First-principles data

formula; symmetry; system; method; remark; result; observed
Cd5SSe4; Imm2; Se-site Br (site 1 of 2), with 25% bromine; LDA; -; "calculated widest band gap in the vicinity of the Fermi level 0.315 eV; calculated gap between the highest occupied and lowest unoccupied levels 0.000 eV"; -
WMoTe4; Cm; -; r2SCAN+D3(BJ); -; volume per atom 25.6 Å^3/atom; -
Li4PH (001); I41/a; 12.1 Å slab; GGA-PBEsol; -; ionisation energy 3.36 eV; -
In4GaAlN6; Cm; -; GGA-PBEsol; doubtful; "relative permittivity ε_r (electronic contribution, averaged over directions) 9.104; orientationally averaged refractive index in the long-wavelength limit 3.017"; -
Zr3Al; -; (0001) film, about 10 Å thick, with Hf for the outermost Zr; GGA-PBEsol; -; "mean nearest-neighbor separation 2.969 Å; thickness between the outermost atoms 7.406 Å; d_NN between a substituted site and the rest of the film 2.969 Å"; -
Sn2SSeTe2; P3m1; Bi substituting for Te (site 1 of 2), 1 in 8; r2SCAN+rVV10; doubtful: it includes the strain energy of another functional's geometry; ΔE_sub 0.23 eV; -
WReS4; Cm; 2D sheet, layer number N = 1; PBE+D3(BJ); -; D(E) averaged from about 0.2 eV below to about 0.2 eV above E_F 0.486 states/eV per atom; -
ZnSiS3 (010); Cc; 22.2 Å slab; HSE06@PBE; -; calculated direct band gap 3.135 eV; -
Al3GaAs4; P-43m; -; GGA-PBE; doubtful; "relative permittivity ε_r (electronic contribution, averaged over directions) 10.65; orientationally averaged refractive index in the long-wavelength limit 3.263"; Al0.75Ga0.25As (alloy, F-43m): refractive index 3.08 (film, at 1310 nm, m-line grating coupling)
Li4Ag2InBi; R3m; neutral missing Ag atom (next to 1 Bi, 3 In and 10 Li), 32-site supercell; GGA-PBEsol; -; "mean outward relaxation of the nearest neighbours around the defect -0.004 Å; maximum host-atom displacement Δr_max 0.126 Å"; -
WTaGe2Si2; F222; -; r²SCAN; -; D(E) averaged from about 0.4 eV below to about 0.4 eV above E_F 0.342 states/eV per atom; -
Mg2ZnO3; P21/m; (100) surface, 10.2 Å film; r²SCAN; doubtful: it includes the strain energy of another functional's geometry; γ_surf 3.01 J/m^2; -
BaCdOSe; Pm; -; r²SCAN; -; volume per atom 24.1 Å^3/atom; -
SnGe2N4; Pm; neutral missing Ge atom (site 4 of 4), 28-site supercell; WC; -; calculated gap between the highest occupied and lowest unoccupied levels 0.000 eV; -
NbSSe; R3m; 2D sheet, layer number N = 1; MS2; doubtful; work function φ 5.72 eV; -
GaAlB2N4 (010); Cm; 5.7 Å slab; GGA-PBE; -; ionisation energy 5.35 eV; -